First-principles data

a single Nb adatom at an A step (with a square microfacet) of Pt(111) was studied in transition-state theory on RPBE with PBEsol's prefactor (remark: the same calculation in r2SCAN+rVV10 missed its lab check on barriers; the adatom is metastable, as it's lower once it enters or rearranges the surface; the prefactor is assumed, and may be tenfold off; only a scale, as the barrier is under 3 kT), where its k_ex,down per path (T = 25 °C) equals 2.2e+12 s⁻¹, its k_ex,down per path (T = 100 °C) equals 2.5e+12 s⁻¹, its k_ex,down per path (T = 250 °C) equals 2.9e+12 s⁻¹ and its k_ex,down per path (T = 400 °C) equals 3.1e+12 s⁻¹. Within transition-state theory on PBEsol with r2SCAN+rVV10's prefactor, one adsorbed Al atom at a B-type step (triangular microfacet) of Al(111) with an alternating Al–Ta step edge (remark: the same calculation in r2SCAN+rVV10 missed its lab check on barriers; the added element's arrangement is assumed; the prefactor is assumed, and may be tenfold off) is found to have a k_ex,down per path (T = 25 °C) of 3.5e+10 s⁻¹ and a k_ex,down per path (T = 100 °C) of 8.4e+10 s⁻¹. Within transition-state theory on RPBE with PBEsol's prefactor, a single Rh adatom at a type-A step edge (square microfacet) of Hf(0001) (remark: the same calculation in r2SCAN+rVV10 missed its lab check on barriers; the slab's magnetism may be an artefact; the prefactor is assumed, and may be tenfold off) is found to have a k_ex,down per path (T = 25 °C) of 0.00067 s⁻¹, a k_ex,down per path (T = 100 °C) of 0.95 s⁻¹, a k_ex,down per path (T = 250 °C) of 3700 s⁻¹ and a k_ex,down per path (T = 400 °C) of 360000 s⁻¹. an isolated Pd adatom at a close-packed step of the Pd(100) surface was studied in transition-state theory on PBEsol (remark: the same calculation in r2SCAN+rVV10 missed its lab check on barriers; the prefactor is assumed, and may be tenfold off), where its k_ex,down per path (T = 25 °C) equals 0.00083 s⁻¹, its k_ex,down per path (T = 100 °C) equals 1.1 s⁻¹, its k_ex,down per path (T = 250 °C) equals 4000 s⁻¹ and its k_ex,down per path (T = 400 °C) equals 370000 s⁻¹. Within transition-state theory on RPBE with r2SCAN+rVV10's prefactor, a single Zn adatom at a B step (with a triangular microfacet) of Cu(111) (remark: the same calculation in r2SCAN+rVV10 missed its lab check on barriers; the prefactor is assumed, and may be tenfold off) is found to have a k_ex,down per path (T = 25 °C) of 3e+08 s⁻¹, a k_ex,down per path (T = 100 °C) of 1.7e+09 s⁻¹, a k_ex,down per path (T = 250 °C) of 1.2e+10 s⁻¹ and a k_ex,down per path (T = 400 °C) of 3.6e+10 s⁻¹. Within transition-state theory on PBEsol, a lone Sn adatom at a step of V(110) whose edge runs along a close-packed row (remark: the same calculation in r2SCAN+rVV10 missed its lab check on barriers; the prefactor is assumed, and may be tenfold off) is found to have a k_ex,down per path (T = 25 °C) of 8.3e+07 s⁻¹, a k_ex,down per path (T = 100 °C) of 5.4e+08 s⁻¹, a k_ex,down per path (T = 250 °C) of 4.7e+09 s⁻¹ and a k_ex,down per path (T = 400 °C) of 1.5e+10 s⁻¹. Within transition-state theory on PBEsol with r2SCAN+rVV10's prefactor, a single Sb adatom at an A step (with a square microfacet) of Ag(111) (remark: the same calculation in r2SCAN+rVV10 missed its lab check on barriers; the prefactor is assumed, and may be tenfold off; only a scale, as the barrier is under 3 kT) is found to have a k_ex,down per path (T = 100 °C) of 1.6e+11 s⁻¹, a k_ex,down per path (T = 250 °C) of 3.2e+11 s⁻¹ and a k_ex,down per path (T = 400 °C) of 4.8e+11 s⁻¹.